Calculations on Lu substituting for Sc in ScZr3Co8 (R3m) (1 in 4) with HSE06 yield an energy of substitution of 0.46 eV. Calculations on Sb incorporated on the Se sublattice in Sn4SeTe3 (P2/c, no. 13) (site fraction 1/4) with HSE06 (remark: doubtful: it includes the strain energy of another functional's geometry) yield an energy of substitution of 0.72 eV. Calculations on Cd incorporated on the Al sublattice in yttrium aluminum carbide (Y3AlC3) (Pmma, no. 51) (site fraction 1/4) with SOGGA (remark: doubtful: it includes the strain energy of another functional's geometry) yield an energy of substitution of 0.63 eV. With optB88-vdW, we obtain for Cd incorporated on the Ga sublattice (site 2 of 4) in In2Ga4P5As (P3m1, no. 156) (site fraction 1/16) (remark: doubtful: it includes the strain energy of another functional's geometry) an energy of substitution of 1.09 eV.